When aqueous-phase HF attack on a GeH(GeH3)2–H cluster representing germanium with cleavage of the Ge–H bond (4 further explicit waters, etchant at 1 mol/L, direct path with no adduct) is calculated with B3LYP-D4/C-PCM (remark: this method missed its lab check; ωB97M-V's barriers for Ge and SiGe are far above those from measured etch rates), the Gibbs free energy rise ΔG (25 °C, between the two barrier-defining points of ωB97M-V) is 143.2 kJ/mol.
We ran B3LYP-D4/C-PCM on H2PO4⁻ attack on a SiF3-OSiH3 cluster representing SiO2 with Si–O bond rupture in aqueous medium (3 further explicit waters, etchant at 1 mol/L, associative path) (remark: this method missed its lab check) and found that its Gibbs free energy rise ΔG (25 °C, between the two barrier-defining points of ωB97M-V) is 34.6 kJ/mol.